Simulation summary

* Ti2TaNbRu4 (P4/mmm, #123), (2,2) superlattice: PBEsol (remark: doubtful: differences from other cells or methods may come from unequal k-meshes, smearings or other settings) ⟨dNN⟩ 2.651 Å, lattice parameter a 3.051 Å, c lattice constant 25.41 Å, mean interatomic distance between tantalum and its 14 nearest neighbouring atoms 2.874 Å, mean interatomic distance between niobium and its 14 nearest neighbouring atoms 2.894 Å
* NaLiSb2Se4 (P21/m, #11), (2,2) superlattice: r²SCAN (remark: doubtful: differences from other cells or methods may come from unequal k-meshes, smearings or other settings) ⟨dNN⟩ 2.689 Å
* PtClBr, nanosheet, bilayer, 0° twist, Br atop Br: PBE+D3(BJ) ⟨dNN⟩ 2.569 Å, center-to-center interlayer distance 5.052 Å
* B1 HfN: PBEsol (remark: doubtful) ⟨dNN⟩ 2.253 Å